1. IrPtCo6Si4 (space group Pm), +0.5% biaxial strain in the (001) plane: PET-OMat-S (machine-learned potential) volume 11.8 Å³ per atom